{"compound": "YAg2 (1 0 0)", "space_group": "I4/mmm, #139", "system": "d_slab = 3.6 Å", "method": "PW91", "density of states within about 0.2 eV of the Fermi energy [states/eV per atom]": 0.901}
{"compound": "ThPd", "space_group": "Pnma, #62", "method": "GGA-PBEsol", "density of states within about 0.2 eV of the Fermi energy [states/eV per atom]": 0.865}
{"compound": "Ni3Sn2Bi2 (0 0 1)", "space_group": "C2/m, #12", "system": "d_slab = 10.5 Å", "method": "GGA-PBEsol", "density of states within about 0.2 eV of the Fermi energy [states/eV per atom]": 0.515}
{"compound": "W3Mo2", "space_group": "C2/m", "system": "(100) surface, 10.6 Å film", "method": "vdW-DF-cx", "density of states within about 0.2 eV of the Fermi energy [states/eV per atom]": 0.712}